r²SCAN predicts that Nb substituting for Ta in a sheet of TaWS4 (1 in 6) has a substitution energy of -0.03 eV. PET-OMat-S (machine-learned potential) predicts that Al substituting for Si in TaSiC2 in P63mc (1 in 8) has a substitution energy of -0.19 eV. rev-vdW-DF2 predicts that substitutional N on the C site (next to 5 Hf and 1 Ti) in TiHf$_2$C$_3$ in No. 139 (1 in 15) (remark: doubtful: it includes the strain energy of another functional's geometry) has a substitution energy of -2.48 eV. r2SCAN+SOC predicts that substitutional Cd on the Ga site in Ga$_2$Sc$_2$YN$_5$ in No. 166 (1 in 6) (remark: doubtful: it includes the strain energy of another functional's geometry) has a substitution energy of 2.60 eV. r2SCAN+D3(BJ) predicts that substitutional Y on the La site (site 2 of 2) in bixbyite lanthana (1 in 16) has a substitution energy of -0.34 eV. PET-OMat-S (machine-learned potential) gives substitutional Si on the C site (next to 3 Hf and 3 W) in Al$_2$WHf$_3$C$_2$ in No. 156 (1 in 8) a substitution energy of 2.52 eV. GGA-PBEsol predicts that substitutional N on the C site (site 1 of 3) in Ta$_5$ZrC$_6$ in No. 164 (1 in 24) has a substitution energy of -0.95 eV. MACE-MPA-0 (machine-learned potential) gives substitutional Si on the C site in ordered Ti$_2$Ga$_{0.5}$Al$_{0.5}$C in No. 187 (1 in 8) a substitution energy of 3.51 eV. PBE+rVV10L predicts that substitutional Pb on the In site (site 1 of 4) in ordered InP$_{0.75}$As$_{0.25}$ in No. 1 (1 in 16) (remark: doubtful: it includes the strain energy of another functional's geometry) has a substitution energy of 1.27 eV. r²SCAN predicts that substitutional F on the O site (site 2 of 3) in ε-molybdenum(VI) oxide (1 in 24) (remark: doubtful: it includes the strain energy of another functional's geometry) has a substitution energy of -0.55 eV. GGA-PBEsol predicts that substitutional Ge on the Si site (site 1 of 4) in TaTiSi$_4$ in No. 5 (1 in 20) has a substitution energy of 0.46 eV. MACE-MPA-0 (machine-learned potential) gives substitutional C on the N site in InTi$_2$N in No. 194 (1 in 8) a substitution energy of 1.53 eV. r²SCAN gives substitutional O on the N site in molybdenum mononitride (MoN) in No. 194 (1 in 16) a substitution energy of -0.53 eV. WC predicts that substitutional P on the O site (next to 2 Ta) in TaScBa$_2$O$_6$ in No. 38 (1 in 18) (remark: doubtful: it includes the strain energy of another functional's geometry) has a substitution energy of 6.76 eV. PET-MAD-S 1.6 (machine-learned potential) gives substitutional Ga on the Si site in hexagonal yttrium disilicide (1 in 16) a substitution energy of -0.31 eV. SevenNet-0 (machine-learned potential) gives substitutional Ag on the Zn site (next to 3 S and 1 Te) in Zn$_6$S$_4$TeSe in No. 146 (1 in 12) a substitution energy of 1.22 eV. PET-OMAD-S (machine-learned potential) predicts that I substituting for Se in TaPt2S4Se2 in P-3m1 (1 in 8) (remark: doubtful: it includes the strain energy of another functional's geometry) has a substitution energy of 0.78 eV. GGA-PBEsol gives substitutional Bi on the Cd site in ordered Cd$_{0.25}$Zn$_{0.75}$S$_{0.75}$Se$_{0.25}$ in No. 160 (1 in 4) a substitution energy of 2.44 eV. MACE-MPA-0+D3(BJ) (machine-learned potential) gives I substituting for S in Mo2SSe3 in P3m1 (1 in 4) a substitution energy of 1.09 eV. r2SCAN+rVV10 gives substitutional Zn on the In site (site 1 of 3) in In$_7$PAs$_6$ in No. 146 (1 in 14) (remark: doubtful: it includes the strain energy of another functional's geometry) a substitution energy of 0.78 eV. DFT-LDA gives substitutional Al on the Si site in VSiC$_2$ in No. 156 (1 in 9) (remark: doubtful: it includes the strain energy of another functional's geometry) a substitution energy of 0.27 eV. GGA-PBEsol gives substitutional Zn on the Al site in aluminium niobate (AlNbO$_4$) in No. 60 (1 in 8) a substitution energy of 6.02 eV. r²SCAN predicts that substitutional Sb on the Te site in cinnabar-type mercuric telluride (under +2.25% of biaxial strain in the (0001) plane, 1 in 12) has a substitution energy of 0.92 eV. PBE+D3(BJ) gives substitutional Se on the S site (next to 2 Sn and 1 Zr) in SnZrS$_4$ in No. 10 (1 in 16) a substitution energy of 0.31 eV.